Task: estimate the LAK result for Cs4Ba3Mg10P10 (I4/mmm).
Answer: formation energy per atom -0.91 eV per atom

Task: estimate the r²SCAN+U result for Mn2FeO3F (R-3m).
Answer: formation energy per atom -2.05 eV per atom